PBEsol+DMFT predicts that Ti2Ag [No. 139] has a largest long-lived d-shell local moment in the paramagnetic state of 0.101 Bohr magnetons, a largest instantaneous d-shell moment m_inst of 1.680 Bohr magnetons and a QP mass enhancement of 1.179. PBEsol+DMFT gives SrMnCuP2 [No. 119] (remark: not the ground state) a largest long-lived d-shell local moment in the paramagnetic state of 2.666 Bohr magnetons and a largest instantaneous d-shell moment m_inst of 3.044 Bohr magnetons. PBEsol+DMFT predicts that CrPt2Ni2 [No. 12] (remark: not the ground state) has a largest long-lived d-shell local moment in the paramagnetic state of 3.114 Bohr magnetons and a largest instantaneous d-shell moment m_inst of 3.471 Bohr magnetons. PBEsol+DMFT predicts that PdAuO2 [No. 166] (using the PdGaO2 cell parameters) has a largest long-lived d-shell local moment in the paramagnetic state of 0.041 Bohr magnetons and a largest instantaneous d-shell moment m_inst of 0.802 Bohr magnetons. PBEsol+DMFT gives V2Ni5Pd [No. 139] a largest long-lived d-shell local moment in the paramagnetic state of 1.117 Bohr magnetons, a largest instantaneous d-shell moment m_inst of 2.146 Bohr magnetons and a QP mass enhancement of 1.868. PBEsol+DMFT predicts that Au3NbSe4 [No. 215] has a largest long-lived d-shell local moment in the paramagnetic state of 0.019 Bohr magnetons and a largest instantaneous d-shell moment m_inst of 1.698 Bohr magnetons. PBEsol+DMFT predicts that Co2Si [Fm-3m] (+2% biaxial strain in the (001) plane) has a largest long-lived d-shell local moment in the paramagnetic state of 0.282 Bohr magnetons, a largest instantaneous d-shell moment m_inst of 1.397 Bohr magnetons and a QP mass enhancement of 1.559. PBEsol+DMFT gives Nb2ZnC [No. 194] (biaxially strained by +2% in the (10-10) plane) a largest long-lived d-shell local moment in the paramagnetic state of 0.067 Bohr magnetons, a largest instantaneous d-shell moment m_inst of 1.710 Bohr magnetons and a QP mass enhancement of 1.091. PBEsol+DMFT gives palladium ditelluride [No. 58] a largest long-lived d-shell local moment in the paramagnetic state of 0.037 Bohr magnetons, a largest instantaneous d-shell moment m_inst of 0.787 Bohr magnetons and a QP mass enhancement of 1.034. PBEsol+DMFT predicts that VGeBi [No. 107] has a largest long-lived d-shell local moment in the paramagnetic state of 0.725 Bohr magnetons, a largest instantaneous d-shell moment m_inst of 2.083 Bohr magnetons and a QP mass enhancement of 1.642. PBEsol+DMFT gives rutile vanadium dioxide a largest long-lived d-shell local moment in the paramagnetic state of 0.651 Bohr magnetons, a largest instantaneous d-shell moment m_inst of 1.572 Bohr magnetons and a QP mass enhancement of 2.025. PBEsol+DMFT gives Cu3Ni [No. 194] (using the Cu3Al cell parameters) a largest long-lived d-shell local moment in the paramagnetic state of 0.237 Bohr magnetons, a largest instantaneous d-shell moment m_inst of 0.985 Bohr magnetons and a QP mass enhancement of 1.509. PBEsol+DMFT predicts that Zr5TiN6 [No. 187] has a largest long-lived d-shell local moment in the paramagnetic state of 0.044 Bohr magnetons, a largest instantaneous d-shell moment m_inst of 1.396 Bohr magnetons and a QP mass enhancement of 1.036. PBEsol+DMFT gives V2SSeTe2 [No. 160] (using the Zr2SSeTe2 cell parameters) a largest long-lived d-shell local moment in the paramagnetic state of 1.004 Bohr magnetons, a largest instantaneous d-shell moment m_inst of 2.092 Bohr magnetons and a QP mass enhancement of 1.966. PBEsol+DMFT gives MnZnSi [No. 129] (remark: not the ground state) a largest long-lived d-shell local moment in the paramagnetic state of 1.814 Bohr magnetons and a largest instantaneous d-shell moment m_inst of 2.513 Bohr magnetons. PBEsol+DMFT predicts that YScPd2 [No. 225] has a largest long-lived d-shell local moment in the paramagnetic state of 0.020 Bohr magnetons, a largest instantaneous d-shell moment m_inst of 0.744 Bohr magnetons and a QP mass enhancement of 1.007. PBEsol+DMFT gives V2Te [No. 129] (using the Ta2Te cell parameters) a largest long-lived d-shell local moment in the paramagnetic state of 0.542 Bohr magnetons, a largest instantaneous d-shell moment m_inst of 1.997 Bohr magnetons and a QP mass enhancement of 1.444. PBEsol+DMFT gives Nb3AuN [No. 221] a largest long-lived d-shell local moment in the paramagnetic state of 0.131 Bohr magnetons, a largest instantaneous d-shell moment m_inst of 1.720 Bohr magnetons and a QP mass enhancement of 1.138. PBEsol+DMFT predicts that La2RhGa [No. 123] has a largest long-lived d-shell local moment in the paramagnetic state of 0.067 Bohr magnetons, a largest instantaneous d-shell moment m_inst of 1.221 Bohr magnetons and a QP mass enhancement of 1.033. PBEsol+DMFT gives Rb2AgRhH6 [No. 164] a largest long-lived d-shell local moment in the paramagnetic state of 0.021 Bohr magnetons and a largest instantaneous d-shell moment m_inst of 1.069 Bohr magnetons. PBEsol+DMFT gives CoPtNi [No. 44] a largest long-lived d-shell local moment in the paramagnetic state of 1.270 Bohr magnetons, a largest instantaneous d-shell moment m_inst of 1.785 Bohr magnetons and a QP mass enhancement of 2.589. PBEsol+DMFT gives BaRh2Mg3 [No. 191] a largest long-lived d-shell local moment in the paramagnetic state of 0.024 Bohr magnetons, a largest instantaneous d-shell moment m_inst of 0.867 Bohr magnetons and a QP mass enhancement of 1.040. PBEsol+DMFT gives Co4Rh [I4/m] (+2% biaxial strain in the (001) plane) a largest long-lived d-shell local moment in the paramagnetic state of 0.927 Bohr magnetons, a largest instantaneous d-shell moment m_inst of 1.688 Bohr magnetons and a QP mass enhancement of 2.507. PBEsol+DMFT predicts that TiMnNiAl [F-43m] has a largest long-lived d-shell local moment in the paramagnetic state of 0.433 Bohr magnetons, a largest instantaneous d-shell moment m_inst of 1.837 Bohr magnetons and a QP mass enhancement of 1.366.